First-principles data

LiInSn₂O₆ (#146) was studied in HSE06, where its calculated smallest direct gap equals 3.420 eV.

LiNbO3-type zinc metatitanate (#161) was studied in r2SCANh, where its calculated smallest direct gap equals 4.268 eV. In experiments on ZnTiO3 (R-3), the band gap is 3.06 eV.

Ni₂GaZn (#194) was studied in MACE-MPA-0 (machine-learned potential), where its C44 equals 30.29 GPa, its Poisson's ratio (Voigt–Reuss–Hill average) equals 0.337, its speed of sound (longitudinal, polycrystalline) equals 4.827 km/s, its aggregate shear-wave velocity V_S equals 2.396 km/s and its elastic Debye temperature θ_D equals 338.3 K.

Within PBEsol, ScInZr2C4 (Cmmm) (on the lattice of ScInZr2N4) is found to have an EPC constant λ of 0.425 and an average distance an electron travels between collisions at 300 K of 6.289 nm.

In₄PAsSb₂ (#160) was studied in r2SCAN, where its a-axis length equals 4.444 Å, its lattice parameter c equals 43.61 Å, its mass density equals 5.401 g/cm3 and its mean nearest-neighbour distance equals 2.677 Å.

Within PET-OMat-S+D3(BJ) (machine-learned potential), BaSrPH (P63mc) is found to have a formation energy from the elements of -0.85 eV/atom.

Within vdW-DF3-opt2, β-Al2TiO5 (Cmcm) (+1% uniaxial strain along [001]) is found to have a total energy per atom referenced to zero strain of 0.671 meV per atom and a uniaxial stress σ (positive in tension) of 2.131 GPa.

Within PET-OMAD-S (machine-learned potential), InAl4Sb5 (I-4) is found to have a min. optical phonon freq. at Γ (imag. as negative) of 61.97 cm^-1, a lattice thermal conductivity at 300 K, averaged over x, y and z of 15.33 W m-1 K-1, a phonon thermal conductivity κ_ph in the plane normal to c at 300 K of 15.76 W m-1 K-1, a c-axis phonon thermal conductivity κ_ph at T = 300 K of 14.47 W m-1 K-1 and a directionally averaged lattice thermal conductivity at 300 K without isotope scattering of 15.46 W m-1 K-1.

MgCd₂ZnTe₄ (#160) was studied in PBEsol, where its atomic volume equals 32.4 Å³/atom.

Ta₅Cr (#12) (+1% uniaxial strain along [001]) was studied in PBEsol, where its atomic volume equals 16.7 Å³/atom.

Within LDA, Ni₃PtAu₄ (#166) is found to have a net magnetization of 0.13 Bohr magnetons per atom.

Within LDA, ZrAgZn2 (Fm-3m) is found to have a C44 of 81.73 GPa, a Poisson's ratio (Voigt–Reuss–Hill average) of 0.332, a speed of sound (longitudinal, polycrystalline) of 4.892 km/s, an aggregate shear-wave velocity V_S of 2.453 km/s and an elastic Debye temperature θ_D of 328.9 K.

Ti₃Mn₂Fe (#123) (+1.5% biaxial strain in the (001) plane) was studied in LDA (VWN), where its N(E) within ~0.2 eV of E_F equals 0.935 states/eV per atom and its maximum local spin moment equals 0.000 μB.

Mg₂Sb₂S₄BrCl (#8) was studied in PET-OMAD-S (machine-learned potential), where its formation energy from the elements equals -0.99 eV/atom.

Li₂SiSe₃ (#9) was studied in HSE06 (remark: without LO-TO splitting), where its highest phonon wavenumber at q = 0 (without LO–TO splitting) equals 485 cm^-1.

TiPdGe (#62) was studied in r2SCAN, where its formation energy from the elements equals -0.75 eV/atom.

Mo₂TiTe₆ (#148) was studied in r2SCAN, where its N(E) within ~0.2 eV of E_F equals 0.438 states/eV per atom.

SnO (Pmn21) was studied in mTASK, where its calculated smallest direct gap equals 3.196 eV. Experimentally, SnO (P4/nmm) has a smallest direct gap of 2.27 eV.

Sr₂HgF₆ (#71) was studied in PBEsol, where its K_0 equals 81 GPa.

Cu₂AlGaCl₈ (#5) was studied in r2SCAN, where its formation energy from the elements equals -1.26 eV/atom.

Within r2SCAN, Cd2HgSeTe2 (Cm) (+1.12% shear strain between [001] and [010]) is found to have a total energy per atom referenced to zero strain of 0.266 meV per atom and a shearing stress (τ) of 0.230 GPa.

Within rVV10, C₂BiO₃ (#12) (-2.4% biaxial strain in the (100) plane) is found to have a calculated E_gap of 2.00 eV.

Within MS2, CsH₂I (#59) (+1.6% biaxial strain in the (001) plane) is found to have a total energy per atom referenced to zero strain of 0.714 meV per atom and an average of the two in-plane principal stresses (tension taken as positive) of 0.230 GPa.

Within PBEsol, ZrZn (#62) is found to have a calculated E_gap of 0.00 eV.